First-principles data

intermetallic LiPt$_{2}$Bi$_{4}$ (R-3m, rhombohedral); optB86b-vdW; barrier to sliding: 13.29 meV/Å²; barrier to sliding, at the harder gap if there are two: 13.29 meV/Å²
Na$_{2}$ReO$_{3}$ (sodium rhenium oxide) (P2$_{1}$/m, monoclinic); r2SCAN+rVV10; density: 7.23 g/cm³; energy above competing phases: 101 meV/atom; cohesive energy: 4.89 eV/atom
ordered Ba$_{0.5}$Ca$_{0.5}$O(014) (Pnma, orthorhombic); r2SCAN meta-GGA; surface energy: 0.92 J/m²
Ba6Au3Sb (P21/m); r2SCAN meta-GGA; bulk modulus: 23 GPa